Computed values

According to DFT-PBEsol, HfGeSi2O8 (I-4m2) (+1% (110) biaxial strain) has an effective mass of electrons of 0.36 m0.
According to DFT (LDA), lanthanum bismuth aluminum oxide (LaBiAl2O6) (R3) has an effective mass of electrons of 0.31 m0.
According to TPSS, TiSiC2 (Cm) (at 6 gigapascals) has an effective mass of electrons of 1.52 m0.
At the WC level, Ba2ZnWO6 (Fm-3m) (+1.2% uniaxial strain along [110]) (remark: doubtful) shows an effective mass of electrons of 1.40 m0.
At the GFN1-xTB (tight binding) level, SnSi5C6 (Cm) shows an effective mass of electrons of 0.66 m0.
According to DFT-PBE, alpha-quartz germanium dioxide has an effective mass of electrons of 0.42 m0.
At the revPBE level, barium strontium magnesium arsenide (BaSrMg4As4) (P-3m1) shows an effective mass of electrons of 0.48 m0.
According to DFT-r2SCAN, La3Ti2N3O4 (I-4m2) has an effective mass of electrons of 0.48 m0.